Task: estimate the r²SCAN result for tin substituting for phosphorus in cubic boron phosphide (q = -1).
Answer: interatomic separation r(Sn-B) for the 4 B atoms closest to Sn 2.17 Å and stretching force constant between tin and each of its 4 nearest boron atoms 10.6 eV/Å²